| compound | space group | case | method | remark | result |
|---|---|---|---|---|---|
| Ga2ZnLu | P4/mmm | - | hybrid DFT (HSE06) | - | theoretical band gap 0.00 eV |
| POFCl2 | P2_1/c | 2 GPa | evGW0@PBEsol | - | theoretical E_g (direct) 9.131 eV |
| Zn3Mg3SiO8 | C2/m | - | SevenNet-l3i5 (machine-learned potential) | without LO-TO splitting | highest optical phonon frequency at Γ 621 cm⁻¹ |
| PbSrAg4O4 | C2 | - | DFT (PBEsol) | - | K_0 44 GPa |
| Ta4CP | C2/m | - | hybrid DFT (HSE06) | - | density of states within about 0.2 eV of the Fermi energy 0.329 states/eV per atom |
| Pt2TaSe4Te2 | C2/m | - | optPBE-vdW | - | E_form -0.32 eV per atom |
| IrAl2 | Pmmm | - | DFT (LDA) | - | density of states within about 0.2 eV of the Fermi energy 0.319 states/eV per atom |
| Cu2CaSiS4 | I-42m | uniaxial [100] strain of -0.8% | DFT (LDA) | - | strain energy 0.144 meV atom⁻¹; σ_uniaxial (tensile > 0) -0.311 GPa |